First-principles data

[r2SCAN meta-GGA] amorphous InGaZnO4, O atom (bonded to 1 In, 1 Ga and 2 Zn; 3.27 Å from the defect) at an O vacancy holding one H (charge -1; as H on metal; the missing O was bonded to 2 Ga and 2 Zn; nearest metals Zn at 2.0 Å, Ga at 2.0 Å, Zn at 2.0 Å, Ga at 2.4 Å and Zn at 3.3 Å) (remark: such values missed their lab check; a learned potential made the glass; metals trap two of the electrons, and in HSE06 such forms are almost never as stable as charge +1): quadrupole coupling C_Q of ¹⁷O = 2.94 MHz, field-gradient asymmetry η = 0.63